Simulation summary

[PBE0] wurtzite BeO (remark: the highest of several in any direction): LO phonon frequency at Γ = 1120 cm-1; vs measured: zone-centre LO phonon = 1095 cm⁻¹ (wurtzite, single crystal, E1)